DFT results

PBEsol gives cubic Li6AsO5Cl (space group F-43m) a cell parameter a of 8.390 Å, a density of 2.610 g cm⁻³, a mean NN distance of 1.928 Å, a shortest Li–X distance (X in the first shell) of 1.933 Å and a distance from lithium to the furthest atom in its first coordination sphere of 1.958 Å.

PBEsol gives hexagonal TiWAl (space group P-6m2) a cell volume per atom of 15.5 Å³/atom.

SevenNet-0 (machine-learned potential) gives trigonal ordered In0.5Ga0.5N (space group P3m1) (remark: without LO-TO splitting) an ω_max(Γ) of 600 1/cm.

PBEsol predicts that orthorhombic Al3P2As (space group Imm2) (-1.5% uniaxial strain along [001]) has a distance from phosphorus to the furthest atom in its first coordination sphere of 2.376 Å and a mean transverse normal strain of 0.518 %.

PBE predicts that orthorhombic TiW2TaSi4 (space group Pmm2) (remark: doubtful: it includes the strain energy of another functional's geometry) has a formation energy of -0.20 eV atom⁻¹.

PBEsol predicts that orthorhombic ordered Sn0.5Si0.25Ge0.25O2 (space group Pmmm) (+1% uniaxial strain along [100], other dimensions held) has a hole effective mass (harmonic mean over directions) of 1.672 m_0, a strain energy of 1.278 meV/atom and a uniaxial tensile stress (negative in compression) of 4.405 GPa.

rigid-ion Morse (force field) gives Mg2Sn2SiO8 (space group C2/m) a lowest optical-branch frequency at the BZ center (negative for an imaginary mode) of -269.1 1/cm.

PBEsol predicts that orthorhombic NiAs2 (space group Pnnm) (on the lattice of CuAs2) has a D(E) averaged from about 0.2 eV below to about 0.2 eV above EF of 0.497 states/eV per atom.